We ran a mean-field microkinetic model on optB88-vdW//rev-vdW-DF2 (worse than guessing on published processes) on thermal ALD of MoSi2 from MoCl5 followed by Si2Cl6 and then H2 on the Si-terminated h-MoSi2(10-11) surface (doses: 10 Pa for 2 s then 100 Pa for 10 s then 100 Pa for 10 s, with 5 s purges) (remark: this model missed its lab check; some by-products' volatility is assumed; saturation is unsure, as dense layers rebuild the surface; etching; that may be false, as this functional puts deposition too far uphill; the amount may depend on the film's assumed reach) and found that its net growth per cycle (GPC) of Mo at 400 °C is -5.0 atoms/nm² and its net growth per cycle (GPC) of Si at 400 °C is -10 atoms/nm².
When thermal (plasma-free) ALD of Mo on Mo(111), MoO2Br2 + O2 chemistry (doses: 10 Pa for 2 s then 100 Pa for 10 s, with 5 s purges) is calculated with a mean-field microkinetic model on RPBE//rev-vdW-DF2 (worse than guessing on published processes) (remark: this model missed its lab check; a real surface may go on oxidising; saturation is unsure, as dense layers rebuild the surface; no growth of Mo, with solid Mo4O11 favoured; that may be false, as this functional puts deposition too far uphill), the net growth per cycle (GPC) of Mo at 100 °C is 0.00 atoms/nm², the net growth per cycle (GPC) of Mo at 200 °C is 0.00 atoms/nm² and the net growth per cycle (GPC) of Mo at 300 °C is -0.0084 atoms/nm².